DFT results

With DFT-r2SCAN, we obtain for rhombohedral Y4Co3 in R-3m a formation enthalpy of -0.01 eV atom⁻¹.
With r2SCAN+rVV10, we obtain for monoclinic Na2CrU2Se6 in C2/m a formation enthalpy of -1.34 eV atom⁻¹.
With DFT-r2SCAN, we obtain for Ni5Si in Cmmm a formation enthalpy of -0.26 eV atom⁻¹.
Calculations on BaCoV2O8 in P-3 with r2SCAN+U yield a formation enthalpy of -2.21 eV atom⁻¹.
With DFT-r2SCAN, we obtain for Rb2Zr(PO4)2 in P-3 a formation enthalpy of -2.82 eV atom⁻¹.
With DFT-r2SCAN, we obtain for orthorhombic K3Li2F6 in Fmmm a formation enthalpy of -2.74 eV atom⁻¹.
With DFT-r2SCAN, we obtain for cubic TiW2Mn in F-43m a formation enthalpy of 0.01 eV atom⁻¹.
With r2SCAN+U, we obtain for monoclinic BaGeMoO5 in C2/c a formation enthalpy of -2.38 eV atom⁻¹.